Simulation summary

| crystal | space group | system | method | remark | threshold energy hν for an absorption coefficient of 1 per micron [eV] |
|---|---|---|---|---|---|
| Ga1 P1 Si2 | R3m | - | r2SCAN with independent particles and HSE06's gap, where absorption reaches 1 per μm | by direct transitions alone, 1.12 eV above the indirect gap | 2.59 |
| gamma-gallium selenide | R3m | - | r2SCAN with independent particles and vdW-DF-cx's gap, where absorption reaches 1 per μm | - | 1.53 |
| N4 Nb1 Rb2 Ta1 | I-4 | - | r2SCAN+rVV10 with independent particles and HSE06's gap, where absorption reaches 1 per μm | by direct transitions alone, 0.11 eV above the indirect gap | 3.30 |
| As2 Hg1 K4 | R-3m | - | r2SCAN+rVV10 with independent particles and r2SCAN+rVV10's gap, where absorption reaches 1 per μm | by direct transitions alone, 0.71 eV above the indirect gap | 1.78 |
| As2 Ba2 O1 Zn2 | P-4m2 | - | r2SCAN with independent particles and r2SCAN's gap, where absorption reaches 1 per μm | by direct transitions alone, 0.13 eV above the indirect gap | 0.56 |
| CsSnBr2Cl | P4/mmm | - | r2SCAN+rVV10 with independent particles and HSE06's gap, where absorption reaches 1 per μm | - | 0.77 |
| NbBO4 | I41/amd | - | an independent-particle absorption spectrum (r2SCAN, shifted to HSE06's gap) | by direct transitions alone, 0.21 eV above the indirect gap | 4.45 |
| Au3 K1 Te2 | P-3m1 | - | r2SCAN+rVV10 with independent particles and HSE06's gap, where absorption reaches 1 per μm | by direct transitions alone, 0.70 eV above the indirect gap | 1.97 |
| monoclinic lanthanum disulfide | - | - | r2SCAN+rVV10 with independent particles and HSE06's gap, where absorption reaches 1 per μm | by direct transitions alone, 1.43 eV above the indirect gap | 2.70 |
| rocksalt barium sulfide | Fm-3m | - | r2SCAN+rVV10 with independent particles and HSE06's gap, where absorption reaches 1 per μm | by direct transitions alone, 0.13 eV above the indirect gap | 3.25 |
| NbSe2Br2 | C2/m | - | an independent-particle absorption spectrum (r2SCAN, shifted to HSE06's gap) | by direct transitions alone, 0.11 eV above the indirect gap | 1.59 |
| Si2P4O3F2 | P21 | gap: G0W0, wavelength: 589, thickness: 500 | r2SCAN+rVV10 with independent particles and G0W0's gap, where absorption reaches 1 per μm | - | 2.08 |
| Cd1 Ga1 In1 Te4 | I-4 | - | r2SCAN+rVV10 with independent particles and r2SCAN+rVV10's gap, where absorption reaches 1 per μm | - | 1.16 |
| B4 N4 P4 Se3 | C2/m | - | r2SCAN with independent particles and HSE06's gap, where absorption reaches 1 per μm | by direct transitions alone, 0.27 eV above the indirect gap | 3.03 |
| ZrSnS4 | P-3m1 | gap: HSE06, wavelength: 589, thickness: 500 | r2SCAN+rVV10 with independent particles and HSE06's gap, where absorption reaches 1 per μm | by direct transitions alone, 0.74 eV above the indirect gap | 2.50 |
| Ga1 In1 S2 | R3m | - | r2SCAN with independent particles and rev-vdW-DF2's gap, where absorption reaches 1 per μm | - | 1.29 |
| F4 S4 Sb2 Si1 | C2 | - | r2SCAN+rVV10 with independent particles and HSE06's gap, where absorption reaches 1 per μm | by direct transitions alone, 0.81 eV above the indirect gap | 2.86 |
| Cs1 Hg1 Te3 Y1 | Cmcm | gap: own, wavelength: 2000, thickness: 500 | r2SCAN+rVV10 with independent particles and r2SCAN+rVV10's gap, where absorption reaches 1 per μm | - | 1.52 |
| Ra2 Se4 Zr1 | I4/mmm | gap: HSE06, wavelength: 589, thickness: 500 | r2SCAN+rVV10 with independent particles and HSE06's gap, where absorption reaches 1 per μm | by direct transitions alone, 0.16 eV above the indirect gap | 1.21 |
| chalcopyrite zinc tin phosphide | I-42d | - | r2SCAN with independent particles and r2SCAN's gap, where absorption reaches 1 per μm | - | 1.32 |
| F12 Hg3 Rb2 Sn2 | R-3 | - | r2SCAN+rVV10 with independent particles and HSE06's gap, where absorption reaches 1 per μm | - | 3.19 |
| Br2 Cl4 Si1 | C2 | - | r2SCAN+rVV10 with independent particles and HSE06's gap, where absorption reaches 1 per μm | - | 2.02 |
| Br6 In2 Zr1 | I4/m | - | r2SCAN+rVV10 with independent particles and HSE06's gap, where absorption reaches 1 per μm | by direct transitions alone, 0.29 eV above the indirect gap | 3.27 |
| Na4BaAsP | R3m | - | r2SCAN+rVV10 with independent particles and HSE06's gap, where absorption reaches 1 per μm | by direct transitions alone, 0.05 eV above the indirect gap | 1.47 |
| sodium stannite | Pbca | - | r2SCAN+rVV10 with independent particles and HSE06's gap, where absorption reaches 1 per μm | by direct transitions alone, 0.33 eV above the indirect gap | 3.08 |
| rhombohedral ZnIn2S4 | R3m | - | r2SCAN+rVV10 with independent particles and r2SCAN+rVV10's gap, where absorption reaches 1 per μm | - | 1.22 |
| F3 Sn1 | R-3 | - | r2SCAN with independent particles and HSE06's gap, where absorption reaches 1 per μm | by direct transitions alone, 0.26 eV above the indirect gap | 4.75 |
| Mo1 S4 W1 | Pmm2 | - | r2SCAN+D4 with independent particles and r2SCAN+D4's gap, where absorption reaches 1 per μm | by direct transitions alone, 0.48 eV above the indirect gap | 1.84 |
| Ba2OTe | P4/nmm | - | r2SCAN+rVV10 with independent particles and HSE06's gap, where absorption reaches 1 per μm | - | 2.84 |
| As1 Ca3 Cl3 | Pm-3m | - | r2SCAN with independent particles and HSE06's gap, where absorption reaches 1 per μm | - | 2.76 |
| Al1 H1 S2 | Cc | gap: HSE06, wavelength: 589, thickness: 500 | r2SCAN with independent particles and HSE06's gap, where absorption reaches 1 per μm | - | 4.71 |
| Ge2 Se1 Te1 | R-3m | gap: G0W0, wavelength: 1064, thickness: 500 | r2SCAN with independent particles and G0W0's gap, where absorption reaches 1 per μm | by direct transitions alone, 0.44 eV above the indirect gap | 0.92 |